First-principles data

α-cristobalite SiO2(101) with 4.9 single silanols per nm², reaction O-Ni(acac)* + H2O → O-Ni(OH)* + Hacac (co-reactant's ligand exchange; following O-H* + Ni(acac)2 → O-Ni(acac)* + Hacac; the grafted Ni is bonded to one O and one OH of the surface), 1.63 nm² cell
functional: transition-state theory on RPBE//r²SCAN+rVV10
remark: r2SCAN+rVV10 missed its lab check on barriers; the saddle may be that of another motion
decadic logarithm of the rate per available site in 1/s, from the gas phase over the barrier, at 1 Torr and 100 °C: -18.2
decadic logarithm of the rate per available site in 1/s, from the gas phase over the barrier, at 1 Torr and 200 °C: -13.9
decadic logarithm of the rate per available site in 1/s, from the gas phase over the barrier, at 1 Torr and 300 °C: -11.1
decadic logarithm of the rate per available site in 1/s, from the gas phase over the barrier, at 1 Torr and 400 °C: -9.1
lg(k/s⁻¹), adsorbed state → TS, at 100 °C: -9.4